When YbNiAl2 (Cmcm) is calculated with PBEsol, the energy to lift an f electron into the empty bands, in the Hubbard-I limit is 6.1 eV.
When NaEuTiO4 (Cmcm) is calculated with PBEsol, the energy to lift an f electron into the empty bands, in the Hubbard-I limit is 7.9 eV.
When UB4 (P4/mbm) is calculated with PBEsol, the energy to lift an f electron into the empty bands, in the Hubbard-I limit is 0.1 eV.
When NaEuTi2O6 (P1) is calculated with PBEsol, the energy to lift an f electron into the empty bands, in the Hubbard-I limit is 8.0 eV.
When DyLiTe2 (P2/m) is calculated with PBEsol, the energy to lift an f electron into the empty bands, in the Hubbard-I limit is 5.3 eV.
When AsO4Yb (I4_1/amd) is calculated with PBEsol, the energy to lift an f electron into the empty bands, in the Hubbard-I limit is 8.3 eV.
When SmRuSi (P4/nmm) is calculated with PBEsol, the energy to lift an f electron into the empty bands, in the Hubbard-I limit is 5.1 eV.
When AsPdU (P6_3/mmc) is calculated with PBEsol, the energy to lift an f electron into the empty bands, in the Hubbard-I limit is 0.1 eV.
When BrSYb (Pmmn) is calculated with PBEsol, the energy to lift an f electron into the empty bands, in the Hubbard-I limit is 7.2 eV.
When BrEu2N (P6_3/mmc) is calculated with PBEsol, the energy to lift an f electron into the empty bands, in the Hubbard-I limit is 0.6 eV.
We ran PBEsol on Eu2O2(SO4) (I-42m) and found that its energy to lift an f electron into the empty bands, in the Hubbard-I limit is 8.5 eV.
When YbCoC2 (Amm2) is calculated with PBEsol, the energy to lift an f electron into the empty bands, in the Hubbard-I limit is 5.8 eV.